formula & case & functional & remark & Hf 4f7/2 BE shift from the substrate signal [eV] \\
\hline
HfO2(001) (monoclinic, aminated, 3.8 bridging NH2 + 3.8 bridging OH per nm²) & surface Hf atom (bonded to 6 O, and to O of the adsorbate; 1.6 Å below the adsorbate-free surface's top heavy atom) beside reacted atomic O (turned into H2NO (with NH2 from the slab, on Hf)), adsorption density 0.95 nm⁻² & PBEsol ΔSCF on r2SCAN+rVV10 geometries & its lab check passed, but had no case like this; the surface is metastable, as it has a lower form; other products may be lower; less sure for a transition metal in a compound & -0.01 \\